DFT results

At the MS-PBEl level, Cs2POF5 (space group No. 107) shows an electron effective mass m* of 0.58 m₀.
According to r2SCAN, CaLaPd (space group No. 107) has a crystal density of 5.297 g cm⁻³, a mean nearest-neighbour (NN) spacing of 3.082 Å, an a-axis length of 3.645 Å, a unit-cell edge length c of 13.47 Å and a mean Pd-site bond distance (CN = 8) of 3.099 Å.